Computed values

a-InGaZnO4 (cooling rate 3 K/ps), O atom (bonded to 1 In, 1 Ga and 2 Zn at 1.86 to 2.17 Å) (the higher in coupling of 2 such), defect-free, quenched sample 1 / LAK on r2SCAN geometries (remark: such values missed their lab check; a learned potential made the glass) / nuclear quadrupole coupling constant C_Q of ¹⁷O 2.65 MHz